First-principles data

Al₄C₂Si, (11-20) thin film, roughly 7 angstroms thick, using the ordered phase's crystallographic axes; DFT-PBE; valence band maximum below the vacuum level: 4.15 eV
TlPbI3 (Cmcm), (110) surface, 13.1 Å film; DFT-PBEsol; valence band maximum below the vacuum level: 5.90 eV
Pb3I5Cl, sheet; HSEsol (remark: doubtful); valence band maximum below the vacuum level: 6.99 eV
trigonal ordered HgS₀.₅Se₀.₅ (P3m1), (11-20) surface, slab thickness = 6.4 Å; DFT (LDA); valence band maximum below the vacuum level: 5.88 eV